DFT results

LAK on r2SCAN geometries predicts that an O atom (bonded to 1 In, 1 Ga and 2 Zn at 1.87 to 2.19 Å) in a-InGaZnO₄ (cooling rate 270 K/ps) (quenched sample no. 3, free of defects) (remark: such values missed their lab check; a learned potential made the glass) has a quadrupole coupling C_Q of ¹⁷O of -1.96 MHz.